Formula	Space group	Case	Theory	Remark	Result
θ-TaN	No. 187	(10-10)-plane biaxial strain: -3.6%, cell clamped out of plane	r2SCAN meta-GGA	-	mean distance to the nearest neighbour 2.161 Å; shortest distance from Ta to its first shell of neighbours 2.161 Å; longest distance from Ta to its first shell of neighbours 2.185 Å
β1-Cu3Al	-	(110)-plane biaxial strain: +1.5%, cell clamped out of plane	r2SCAN meta-GGA	-	mean distance to the nearest neighbour 2.517 Å; shortest distance from Al to its first shell of neighbours 2.518 Å; longest distance from Al to its first shell of neighbours 2.542 Å
TiMo5Ir2	No. 115	+4.5% strain along [100], no Poisson relaxation	r2SCAN meta-GGA	-	mean distance to the nearest neighbour 2.567 Å; shortest distance from Mo to its first shell of neighbours 2.461 Å; longest distance from Mo to its first shell of neighbours 3.151 Å
Lu4CuIn3	P4/mmm	+2.4% biaxial strain in the (001) plane, other dimensions held	r2SCAN meta-GGA	-	mean distance to the nearest neighbour 3.147 Å; shortest distance from Cu to its first shell of neighbours 2.964 Å; longest distance from Cu to its first shell of neighbours 2.964 Å
chalcopyrite AgAlS2	-	strained +1.5% in shear between [110] and [001]	HSE06 hybrid DFT	-	mean distance to the nearest neighbour 2.335 Å; shortest distance from Ag to its first shell of neighbours 2.571 Å; longest distance from Ag to its first shell of neighbours 2.583 Å
LaAlCl6	C2	on the lattice of YAlCl6	HSE06+D3	-	mean distance to the nearest neighbour 2.377 Å; mean distance from the La site to its 6 nearest neighbours 2.755 Å
SnGeBi4Se8	-	two-dimensional crystal, under an in-plane biaxial strain of +4%	r²SCAN+D3(BJ)	-	mean distance to the nearest neighbour 2.847 Å; height between the outermost atoms 10.41 Å; shortest distance from Bi to its first shell of neighbours 2.864 Å; longest distance from Bi to its first shell of neighbours 3.114 Å
Li7Cu	Fmmm	on the lattice of Au7Cu	r2SCAN meta-GGA	-	mean distance to the nearest neighbour 2.692 Å; mean distance from the Li site to its 12 nearest neighbours 2.893 Å
CuFeCoSnGe	Pmma	spins up-down-up-down	DFT (PBEsol)	-	mean distance to the nearest neighbour 2.465 Å
VMo3Au2	No. 1	at the lattice parameters of Nb3VAu2	DFT (PBEsol)	-	mean distance to the nearest neighbour 2.622 Å; mean distance from the Mo site to its first shell of neighbours 2.916 Å
Mn6S3SeTe2	No. 8	at the lattice parameters of Zn6S3SeTe2	DFT (PBEsol)	doubtful: the cells may differ in a second way, such as a distortion that only some of them made, so their differences needn't come from the stated change	mean distance to the nearest neighbour 2.386 Å
orthorhombic LaTiO3	No. 62	strained +4.5% in shear between [010] and [001]	r2SCAN meta-GGA	-	mean distance to the nearest neighbour 2.101 Å; shortest distance from La to its first shell of neighbours 2.470 Å; longest distance from La to its first shell of neighbours 2.782 Å
Ag2Co8Ni	No. 12	at the lattice parameters of Rh2Co8Ni	r2SCAN meta-GGA	-	mean distance to the nearest neighbour 2.396 Å; mean distance from the Ag site to its 12 nearest neighbours 2.620 Å
Cu3Au-type Ni3In	-	strained +3.6% in shear between [110] and [001]	r2SCAN meta-GGA	-	mean distance to the nearest neighbour 2.582 Å; shortest distance from Ni to its first shell of neighbours 2.582 Å; longest distance from Ni to its first shell of neighbours 2.649 Å
As4SeO7	No. 2	at the lattice parameters of P4SeO7	rev-vdW-DF2	-	mean distance to the nearest neighbour 1.795 Å; mean distance from the As site to its first shell of neighbours 1.806 Å
Mn2B	Fddd	+2.4% shear strain between [001] and [100]	r2SCAN meta-GGA	-	mean distance to the nearest neighbour 2.098 Å; shortest distance from Mn to its first shell of neighbours 2.113 Å; longest distance from Mn to its first shell of neighbours 2.687 Å
BeCd2Se2Te	No. 156	at the lattice parameters of BeZn2Se2Te	DFT (PBEsol)	-	mean distance to the nearest neighbour 2.338 Å; mean distance from the Cd site to its 4 nearest neighbours 2.508 Å
FeAlSn	I4mm	on the lattice of FeAlGe	r2SCAN meta-GGA	-	mean distance to the nearest neighbour 2.491 Å; mean distance from the Sn site to its 10 nearest neighbours 2.604 Å
AuScO2	No. 166	at the lattice parameters of AgScO2	HSE06 hybrid DFT	-	mean distance to the nearest neighbour 2.080 Å; mean distance from the Au site to its 2 nearest neighbours 2.067 Å
α-Si3N4	-	strained +1.8% in shear between [0001] and [11-20]	HSE06 hybrid DFT	-	mean distance to the nearest neighbour 1.724 Å; shortest distance from Si to its first shell of neighbours 1.713 Å; longest distance from Si to its first shell of neighbours 1.750 Å
N2O	No. 62	strained +1.12% in shear between [001] and [100]	HSE06+D3	-	mean distance to the nearest neighbour 1.146 Å; shortest distance from N to its first shell of neighbours 1.125 Å; longest distance from N to its first shell of neighbours 1.187 Å
Cr2ZrTiN4	No. 12	↑↑↓ spin order	DFT (PBEsol)	-	mean distance to the nearest neighbour 2.055 Å
CdZn2O3	No. 119	at the lattice parameters of MgZn2O3	r2SCAN meta-GGA	-	mean distance to the nearest neighbour 1.944 Å; mean distance from the Cd site to its 4 nearest neighbours 2.118 Å
Sn3Be2Se4Te	No. 160	at the lattice parameters of Cd3Be2Se4Te	DFT (PBEsol)	-	mean distance to the nearest neighbour 2.460 Å; mean distance from the Sn site to its 4 nearest neighbours 2.738 Å